Computed values

1. CNH_ads → CN_ads + H_ads on aluminum-terminated Al3Ti(110): RPBE//rev-vdW-DF2 (remark: not checked against measurements) reaction energy relative to isolated adsorbed species, without coadsorbate interactions 0.11 eV
2. W(110) with 3.5 F per nm² on its terrace, etch step *WF3 + *F → WF4(g) (the W is an adatom, and takes F from the terrace), 1.13 nm² cell: r2SCAN+rVV10 (remark: not checked against measurements; a structure isn't fully relaxed) ΔE_r for forming the separated products 5.25 eV, desorption energy of the volatile product 5.00 eV
3. clean (100)-oriented TiN surface, reaction APTES → C9H22NO3Si* + H* (by N-H scission, with the H going to the surface's N; APTES = (3-aminopropyl)triethoxysilane), 1.16 nm² of surface per supercell: optB88-vdW//r2SCAN+rVV10 (remark: not checked against measurements; the product is barely a minimum) reaction energy with the products still adsorbed, referenced to the separated reactants -1.39 eV
4. formation of Ir* and F* from IrF* on the Ir(111) surface with I preadsorbed at an areal density of 2.9 nm⁻², slab area 1.03 × 10⁻¹⁴ cm² per cell: optB88-vdW//rev-vdW-DF2 (remark: this method puts whole depositions too far uphill) reaction energy relative to isolated adsorbed species, without coadsorbate interactions 0.72 eV